First-principles data

r²SCAN run on LaY(PO4)2 (P-3m1) finished: bulk-to-shear modulus ratio = 2.64, vl = 6.42 km/s, transverse speed of sound = 3.22 km/s, average sound velocity = 3.61 km/s, θ_Debye = 443 K, κ_min = 1.2 W/(m·K)
r²SCAN run on Sc8Ag2In (C2/m) (remark: metallic, and in good metals electrons carry most of the heat) finished: bulk-to-shear modulus ratio = 2.63, vl = 4.63 km/s, transverse speed of sound = 2.33 km/s, average sound velocity = 2.61 km/s, θ_Debye = 274 K, κ_min = 0.64 W/(m·K)